trigonal ordered In0.5Sc0.25Al0.25N in P3m1 | SevenNet-0 (machine-learned potential) (remark: without LO-TO splitting) | top optical phonon: 658 cm-1
GaAl2As2P in Cm, +2.4% uniaxial strain along [100] | PET-OMAD-S (machine-learned potential) | energy relative to the unstrained cell: 4.594 meV/atom | uniaxial stress, positive in tension: 2.795 GPa
monoclinic ordered Cd0.5Hg0.5S in Cm, +1% uniaxial strain along [100], other dimensions held | PBEsol (remark: doubtful: the gap is so narrow that the bands may be inverted) | mean electron mass: 0.03 m_e
rhombohedral B2NP in R3m, +1.6% biaxial strain in the (11-20) plane, other dimensions held | GFN1-xTB (tight binding) (remark: without LO-TO splitting) | top optical phonon: 912 cm-1